Simulation summary

- rhombohedral EuOF: DFT-PBEsol lowest zone-centre optic mode frequency (negative when imaginary) 100.1 cm⁻¹
- rock-salt InP [Fm-3m], -2.25% uniaxial strain along [111], other dimensions held: PET-OMat-S (machine-learned potential) strain energy 3.340 meV atom⁻¹, tension-positive uniaxial stress -2.259 GPa
- BaZnOSe [Cmcm]: hybrid DFT (HSE06) calculated bandgap 3.01 eV
- Pt3Zn [P4/mmm]: DFT (r2SCAN) density of states N(E) averaged over approximately EF ± 0.2 eV 0.872 states/eV per atom, average vF 4.414 10⁵ m/s, isotropically averaged Drude plasma energy 6.950 eV, in-plane Drude plasma frequency 7.707 eV, bare c-axis plasma frequency ωp,c 5.112 eV, ρ0λ averaged over transport directions 7.333 10⁻¹⁶ Ω m²